First-principles data

Crystal & System & Theory & Remark & Barrier height from the adsorbed reactant to the transition state [eV] & Transition-state energy referenced to the vapour-phase reactant [eV] \\
\hline
Al(dmap)I2(ads) → AlI$_{2}$(ads) + dmap(ads) on Al-terminated NiAl(100) & dmap: 1-dimethylamino-2-propoxide & r2SCAN+rVV10//rev-vdW-DF2 & the same calculation in rev-vdW-DF2 missed its lab check; close to its periodic image, so may depend on the cell's size & 0.81 & -2.27 \\